DFT results

| Compound | Space group | Case | Theory | Calculated minimum vertical band gap [eV] |
|---|---|---|---|---|
| GaAl2Sb3 | Imm2 | +2.25% uniaxial strain along [010] | PBEsol | 0.758 |